Compound & Case & Theory & Result \\
\hline
[Au(NH$_3$)$_2$]⁺(aq) & linear, S = 0 & ωB97M-V/SMD//B3LYP-D4 with no outer waters & intrinsic atomic orbital charge on Au 0.47 e; mean intrinsic atomic orbital charge per ammonia ligand 0.27 e; intrinsic atomic orbital charge on the most positive H 0.355 e \\
[Au(C$_3$H$_4$N$_2$)(OH)(H$_2$O)$_2$]²⁺(aq) & square planar, singlet, ligand bound by 1 ring N, protonated at ring N; ligand, in any protonation state: pyrazole & ωB97M-V/SMD//B3LYP-D4 with no outer waters & intrinsic atomic orbital charge on Au 1.50 e; intrinsic atomic orbital charge on the pyrazole ligand 0.40 e; intrinsic atomic orbital charge on the hydroxide ligand -0.40 e; mean intrinsic atomic orbital charge per water ligand 0.25 e; intrinsic atomic orbital charge on the most positive H 0.471 e \\
aqueous [AuCl(OH)(H2O)2]⁺ & square planar, singlet & ωB97M-V/SMD//B3LYP-D4 with no outer waters & intrinsic atomic orbital charge on Au 1.40 e; intrinsic atomic orbital charge on the Cl ligand -0.42 e; mean intrinsic atomic orbital charge per water ligand 0.23 e; intrinsic atomic orbital charge on the hydroxide ligand -0.43 e; intrinsic atomic orbital charge on the most positive H 0.465 e \\